Calculated properties

trigonal ScTa6Nb2 (P-3m1), under uniaxial strain of +2% in the [11-20] direction
functional: PBEsol
density of states within about 0.2 eV of the Fermi level: 1.249 states/eV per atom
energy relative to the unstrained cell: 2.693 meV/atom
uniaxial stress, positive in tension: 2.526 GPa

tetragonal FeCo5Ga4 (P4/mmm), biaxial ε_∥ = -0.8%, (100) plane
functional: r2SCAN
density of states within about 0.2 eV of the Fermi level: 0.351 states/eV per atom
spin polarisation near the Fermi level: 43.06 %
largest spin moment on one atom: 2.978 μB

orthorhombic IrNiPd4 (Amm2), biaxial ε_∥ = +0.75%, (001) plane
functional: PBEsol
density of states within about 0.2 eV of the Fermi level: 1.873 states/eV per atom
spin polarisation near the Fermi level: -32.71 %
largest spin moment on one atom: 0.880 μB
energy relative to the unstrained cell: 1.614 meV/atom
mean in-plane stress, positive in tension: 2.562 GPa

rhombohedral Ru3PtAl4 (R-3m), biaxial ε_∥ = -0.75%, (0001) plane
functional: PBEsol
density of states within about 0.2 eV of the Fermi level: 0.389 states/eV per atom
energy relative to the unstrained cell: 2.131 meV/atom
mean in-plane stress, positive in tension: -3.333 GPa

orthorhombic MgTiCuGa (Pmmm)
functional: rMS-RPBEl
density of states within about 0.2 eV of the Fermi level: 0.553 states/eV per atom
mean Fermi velocity: 3.997 10⁵ m/s

orthorhombic Cd2LaNi (Cmcm), under uniaxial strain of +0.75% in the [010] direction
functional: PBEsol
density of states within about 0.2 eV of the Fermi level: 0.485 states/eV per atom
energy relative to the unstrained cell: 0.294 meV/atom
uniaxial stress, positive in tension: 0.739 GPa

tetragonal In4N2AsSb (P-4m2), under uniaxial strain of +0.5% in the [100] direction
functional: HSE06
density of states within about 0.2 eV of the Fermi level: 0.154 states/eV per atom

orthorhombic Fe5B2 (Cmmm)
functional: mBEEF
density of states within about 0.2 eV of the Fermi level: 0.429 states/eV per atom
spin polarisation near the Fermi level: -0.32 %
largest spin moment on one atom: 2.684 μB